PBEsol predicts that lithium indium diselenide (P-4m2) has an incompressibility of 36 GPa. PET-OMAD-S (machine-learned potential) predicts that CdHgZn2S4 (P3m1) has an incompressibility of 66 GPa. PBEsol predicts that Ti3Nb2N5 (R-3m) has an incompressibility of 313 GPa. PET-MAD-S 1.6 (machine-learned potential) predicts that TaWMo3P5 (P3m1) has an incompressibility of 201 GPa. PBE predicts that BaCaSn2O6 (P4/mmm) has an incompressibility of 140 GPa. r2SCAN predicts that RbMnSb (P4/nmm) (using the CsMnSb cell parameters) has an incompressibility of 11 GPa. MACE-MPA-0 (machine-learned potential) gives Ba2SmPaO6 (Fm-3m) an incompressibility of 117 GPa. PBE predicts that titanium monosilicide (Fm-3m) has an incompressibility of 115 GPa. PBE+D3(BJ) predicts that BiSbTe2 (P3m1) has an incompressibility of 42 GPa. MACE-MPA-0 (machine-learned potential) gives Pt2IrNiSi4 (Pm) an incompressibility of 183 GPa. MACE-MPA-0 (machine-learned potential) predicts that Li2CdSiSe4 (I-4) has an incompressibility of 32 GPa. rSCAN gives calcium oxide an incompressibility of 119 GPa. Measurements on it find a bulk modulus of 112 GPa (300 K, adiabatic). PET-MAD-S 1.6 (machine-learned potential) predicts that SrPd2AsGe (I4mm) has an incompressibility of 81 GPa. SevenNet-0 (machine-learned potential) gives skutterudite rhodium triantimonide an incompressibility of 88 GPa. Experiment gives RhSb3 (Im-3) a bulk modulus of 95 GPa (skutterudite, powder, 298 K, Birch fit below 10 GPa, B0' fixed at 6, high-pressure XRD). MACE-MPA-0+D3(BJ) (machine-learned potential) predicts that BeCd2HgSe4 (Pmm2) has an incompressibility of 53 GPa. PET-OMat-S (machine-learned potential) predicts that MoTa2 (P-3m1) has an incompressibility of 208 GPa. GFN1-xTB (tight binding) predicts that ordered Ga0.2Al0.8P (Imm2) has an incompressibility of 67 GPa. LDA gives tungsten an incompressibility of 345 GPa. Experimentally, it has a bulk modulus of 310 GPa (bcc, 298 K). MACE-MPA-0 (machine-learned potential) gives MnHfSi (Cmcm) an incompressibility of 144 GPa. MACE-MPA-0 (machine-learned potential) predicts that Pb2GeSiO8 (Cmm2) has an incompressibility of 156 GPa. PBE gives hexagonal WO3 (P6/mmm) an incompressibility of 177 GPa. Experiment gives WO3 (P21/c) a bulk modulus of 27 GPa. MACE-MPA-0 (machine-learned potential) predicts that Ba2ZrTiO6 (Fm-3m) has an incompressibility of 154 GPa. SevenNet-0 (machine-learned potential) predicts that RuNiGeSi (Pm) has an incompressibility of 166 GPa. PBEsol predicts that barium iron niobate (P4/mmm) (remark: not the ground state) has an incompressibility of 139 GPa.